First-principles data

r2SCAN+rVV10 predicts that the reaction Hf(NEtMe)4 → Hf(NEtMe)3* + NEtMe* (Hf(NEtMe)4 = tetrakis(ethylmethylamido)hafnium) at a full inhibitor layer of acetylacetone (enol) (bound by Hacac → C5H7O2* + ½ H2; 2.7 per nm²) on Cu (111), bare (cell footprint 1.48 nm²) (remark: the inhibitors move aside, over an unknown barrier) has a reacting Hf-N distance at the transition state of 3.06 Å and a reacting N-Cu distance at the transition state of 2.05 Å.

r2SCAN+rVV10 predicts that the reaction Hf(NMe2)4 → Hf(NMe2)3* + NMe2* (Hf(NMe2)4 = tetrakis(dimethylamido)hafnium) at a full inhibitor layer of butanal (bound by butanal → C4H7O* + ½ H2; 3.8 per nm²) on bare Ru(0001) (1.57 nm² cell) (remark: the inhibitors move aside, over an unknown barrier) has a reacting Hf-N distance at the transition state of 2.95 Å and a reacting N-Ru distance at the transition state of 2.21 Å.

r2SCAN+rVV10 gives the reaction [C5H14NSi]* + HfCl4 → Cl* + [C5H14NSi]HfCl3* at a full inhibitor layer of (dimethylamino)trimethylsilane (bound by SiMe3(NMe2) → SiC5H14N* + ½ H2; 2.0 per nm²) on bare W(110) (1.48 nm² cell) a reacting Hf-N distance at the transition state of 4.43 Å, a reacting Hf-Cl distance at the transition state of 3.48 Å and a reacting Cl-W distance at the transition state of 4.49 Å.

r2SCAN+rVV10 gives the reaction [C5H4N]* + HfCl4 → Cl* + [C5H4N]HfCl3* at a full inhibitor layer of pyridine (bound by pyridine → C5H4N* + ½ H2; 4.6 per nm²) on bare Mo(110) (1.54 nm² cell) a reacting Hf-N distance at the transition state of 2.77 Å, a reacting Hf-Cl distance at the transition state of 4.95 Å, a reacting Cl-Mo distance at the transition state of 3.32 Å and a reacting N-Mo distance at the transition state of 2.13 Å.